Computed values

According to HSE06 on r²SCAN geometries, a Zn atom (neighbours O at 2.01, 2.01, 2.01 and 2.01 Å; nearest metal Zn at 2.72 Å; 6.38 Å from the defect) at an O vacancy holding one H (charge 0; as H on metal; the missing O was bonded to 2 Ga and 1 Zn; nearest metals Ga at 1.8 Å, Ga at 1.9 Å, Zn at 3.3 Å, Ga at 3.3 Å and Ga at 3.3 Å) in amorphous oxide of Ga and Zn in the atomic ratio 2:1 (remark: not checked against measurements; a learned potential made the glass; the structure isn't a minimum in HSE06; it may ionize in a larger cell; the isotropic part lacks core polarization; this form is never the stable one in HSE06) has a ⁶⁷Zn isotropic hyperfine parameter A_iso of 23.3 MHz, a smallest-magnitude principal component of the zinc-67 hyperfine interaction of 22.8 MHz, a ⁶⁷Zn hyperfine tensor eigenvalue of second-largest magnitude of 22.9 MHz and a largest-magnitude principal value of the ⁶⁷Zn hyperfine tensor of 24.2 MHz.

At the LAK on r²SCAN geometries level, a Zn atom (neighbours O at 1.87, 1.91 and 1.93 Å; nearest metal In at 3.05 Å; 1.96 Å from the defect) at an O vacancy with one H 4.2 Å away (charge 0; as H on metal; the missing O was bonded to 1 In and 2 Ga; the metals nearest to the vacant site are In at 1.9 Å, Zn at 2.0 Å, In at 2.4 Å, In at 2.5 Å and Ga at 3.4 Å) in amorphous In-Ga-Zn oxide (In:Ga:Zn = 4:1:1) (remark: not checked against measurements; a learned potential made the glass; the structure isn't a minimum in HSE06; the isotropic part lacks core polarization; this form is never the stable one in HSE06) shows a ⁶⁷Zn isotropic hyperfine parameter A_iso of -1.0 MHz, a smallest-magnitude principal component of the zinc-67 hyperfine interaction of -5.5 MHz, a ⁶⁷Zn hyperfine tensor eigenvalue of second-largest magnitude of -8.1 MHz and a largest-magnitude principal value of the ⁶⁷Zn hyperfine tensor of 10.8 MHz.